rhombohedral Mo2SSeTe2 (R3m, No. 160) by r2SCAN+rVV10 -> computed energy band gap 0.5 eV
triclinic In2P2S2Te5Se (P1, No. 1), +1% strain applied along the [010] axis by HSE06 -> computed energy band gap 1.4 eV
LiCaN (P42/mmc) by r²SCAN -> computed energy band gap 1.5 eV
rhombohedral InSbO2 (R-3m, No. 166) by r²SCAN -> computed energy band gap 0.0 eV